DFT results

At the RS-DDH+SOC level, ordered SrTe₀.₂₅Se₀.₇₅ [R-3m, #166] shows a theoretical direct band gap of 3.408 eV.

At the SCAN level, LaYMo2N6 [Pm] (-1.2% uniaxial strain along [001]) shows a theoretical direct band gap of 1.571 eV.

At the HSE03 level, B₂NP [P-4m2, #115] (+2% axial strain along [001] at fixed cross-section) shows a theoretical direct band gap of 1.238 eV.

At the DFT-PBEsol level, alpha-AgGaO2 [R-3m] (+1.5% uniaxial strain along [1-100]) shows a theoretical direct band gap of 1.805 eV. Measurements on unstrained AgGaO2 (β, cristobalite structure, Pna21) find a band gap of 2.18 eV.

At the vdW-DF-cx level, cubic distrontium silicide [Fm-3m, #225] (-0.8% (001) biaxial strain) shows a theoretical direct band gap of 0.752 eV.

According to HISS, AgZn₂AlO₄ [I-42m, #121] has a theoretical direct band gap of 3.338 eV and a reciprocal of the direction-averaged inverse hole effective mass of 1.997 m0.

According to DFT-HSE06, Ca₄N₂ClI [R-3m, #166] (+1.2% (11-20) biaxial strain) has a theoretical direct band gap of 3.355 eV, an E_strained − E_unstrained of 2.272 meV atom⁻¹ and a mean in-plane stress σ∥ (positive = tensile) of 1.421 GPa.

At the DFT-PBEsol level, Li₂SnGeSe₃S [Cm, #8] (+0.8% (100) biaxial strain) shows a theoretical direct band gap of 1.509 eV.

According to MVS, Pb₄SnS₃Se₂ [Imm2, #44] (remark: doubtful: the gap is so narrow that the bands may be crossed or inverted) has a theoretical direct band gap of 0.106 eV.

At the HISS+SOC level, Cs₄AgI₃ [Cmmm, #65] (at 2 GPa) shows a theoretical direct band gap of 2.645 eV.

At the HSEsol level, Al₅Bi₃Se₃ [Pmm2, #25] shows a theoretical direct band gap of 0.544 eV.

At the HSE03 level, GeSc₄STe₆ [P-3m1, #164] shows a theoretical direct band gap of 1.171 eV.

At the DFT-HSE06 level, Cu2CdGeTe4 [I-42m] (+1.6% uniaxial strain along [001], other dimensions held) shows a theoretical direct band gap of 0.690 eV, an E_strained − E_unstrained of 1.488 meV atom⁻¹ and an axial stress under uniaxial loading (tensile positive) of 1.021 GPa.

According to DFT-HSE06, K₂SCl₄IBr [I4, #79] has a theoretical direct band gap of 2.574 eV.

At the r²SCANh level, K₃SeH [Pm-3m, #221] shows a theoretical direct band gap of 4.087 eV.

According to DSH, RbNa₂CuO₂ [I4/mmm, #139] has a theoretical direct band gap of 5.797 eV.